Calculated properties

[GGA-PBEsol] Na2ZnSnS4 [I-42m]: energy of formation = -0.80 eV per atom
[r2SCAN meta-GGA] La2CoAg [P2/m]: energy of formation = -0.06 eV per atom
[r2SCAN meta-GGA] Sr6N2BiSb [Fm-3m]: energy of formation = -1.11 eV per atom
[r2SCAN meta-GGA] WTeO6, two-dimensional crystal: energy of formation = -1.38 eV per atom
[HSE06 hybrid DFT] Mg4Au3Sb [I4/mmm]: energy of formation = -0.46 eV per atom
[optB86b-vdW] HfNbN [P4/nmm]: energy of formation = -1.26 eV per atom
[PET-OMat-S (machine-learned potential)] Pt2Co3Si4 [P3m1]: energy of formation = -0.30 eV per atom
[MACE-MPA-0 (machine-learned potential)] TiIr [Pmma]: energy of formation = -0.84 eV per atom
[GGA-PBEsol] Mn2Fe2Co3 [Cm]: energy of formation = 0.10 eV per atom
[r2SCAN meta-GGA] Nb3Cr3Ge2 [R32]: energy of formation = -0.08 eV per atom
[SevenNet-l3i5 (machine-learned potential)] LaScAl2O6 [R32]: energy of formation = -3.19 eV per atom
[SCAN] CaMg5As4 [P-3m1] (remark: doubtful: it includes the strain energy of another functional's geometry): energy of formation = -0.90 eV per atom